Simulation summary

With r2SCAN, we obtain for Ru at the Σ19 (116)[1-10] symmetric tilt grain boundary in bcc Mo (most stable site, one solute atom per 0.61 nm²) a shortest Ru-Mo distance from the solute of 2.51 Å, a Bader charge of the Ru solute of -1.04 e and a Voronoi volume of the Ru solute of 14.3 Å³.